First-principles data

rhombohedral O6 Pb1 Sn1 Y2 in #148 was studied in TM, where its CBM effective mass equals 1.15 m_e. Within r2SCAN+D3(BJ), monoclinic Mg1 Nb2 O6 in #14 (remark: doubtful) is found to have a CBM effective mass of 1.65 m_e. Zn2SnGeN4 in Pc was studied in GGA-PBEsol, where its CBM effective mass equals 0.11 m_e. trigonal Ba1 Sn2 Te3 in #164 was studied in revTPSS, where its CBM effective mass equals 0.18 m_e. orthorhombic Ag1 Br3 Na2 in #71 was studied in GGA-PBEsol, where its CBM effective mass equals 0.28 m_e. tetragonal Be1 C4 Hg1 N4 S4 in #82 was studied in GGA-PBEsol, where its CBM effective mass equals 2.48 m_e. orthorhombic ordered Sn0.2Si0.8C in #44 was studied in LDA, where its CBM effective mass equals 0.30 m_e. Within r²SCAN, trigonal Cs1 I1 O6 Pt1 in #149 is found to have a CBM effective mass of 1.57 m_e. In4Si3GeO14 in R-3m was studied in r2SCAN+D3(BJ)-ATM, where its CBM effective mass equals 0.29 m_e. Within optB88-vdW, BaSn2I6 in R-3m is found to have a CBM effective mass of 0.39 m_e. Within TASK, RbLuO2 in P63/mmc is found to have a CBM effective mass of 0.60 m_e. Within WC, rhombohedral ordered Mg0.5Hg0.5O in #166 (remark: doubtful) is found to have a CBM effective mass of 0.43 m_e. Within optB88-vdW, monoclinic ordered Mg0.4Cd0.2Hg0.2Zn0.2Se in #8 is found to have a CBM effective mass of 0.11 m_e. In4AlSb5 in R3m was studied in r²SCAN, where its CBM effective mass equals 0.02 m_e. tetragonal Br2 Cd1 Cl2 Cs2 in #139 was studied in r²SCAN, where its CBM effective mass equals 0.48 m_e. Within GGA-PBEsol, CsVOBr2Cl2 in C2 (remark: doubtful) is found to have a CBM effective mass of 3.48 m_e.